Task: estimate the PBEsol on HSE06 geometries result for a Si–vacancy defect pair (Si_{Ga}–V_{Zn}) in InGaZnO4 [P2/m, #10] (Ga and Zn ordered in rows, charge 0, spin 1/2, about C1 symmetry, nucleus: Zn with 4 O at 1.97 to 1.99 Å, 1.99 Å from the atom with the most spin) (remark: this charge is never the stable one).
Answer: ⁶⁷Zn electric quadrupole coupling e²qQ/h 8.96 MHz and net unpaired spin inside the atomic Voronoi polyhedron 0.008 electrons

Q: What does HSE06 hybrid DFT give for a Ru atom occupying a Zn lattice site (Ru_{Zn}) in wurtzite ZnO (charge +3, spin 1/2, about Cs symmetry, nucleus: Zn with 3 O at 1.89 to 1.96 Å, 3.12 Å from the atom with the most spin)?
A: The ⁶⁷Zn electric quadrupole coupling e²qQ/h is 54.3 MHz, the EFG asymmetry parameter η is 0.22, the net unpaired spin inside the atomic Voronoi polyhedron is 0.008 electrons, the local s-channel spin population (PAW-sphere projection) is 0.002 electrons, the Np↑ − Np↓ in the atom's PAW sphere is 0.003 electrons and the d-orbital spin population in the atom's PAW sphere is 0.003 electrons.